samarium tantalate [P2<sub>1</sub>/c] by PBEsol → ΔE(f → empty bands) in the Hubbard-I limit 7.3 eV
NaHoTi<sub>2</sub>O<sub>6</sub> [Pmn2<sub>1</sub>] by PBEsol → ΔE(f → empty bands) in the Hubbard-I limit 6.2 eV
YbGa<sub>3</sub> [Pm-3m] by PBEsol → ΔE(f → empty bands) in the Hubbard-I limit 5.6 eV
barium samarium tantalate [R-3] by PBEsol → ΔE(f → empty bands) in the Hubbard-I limit 6.1 eV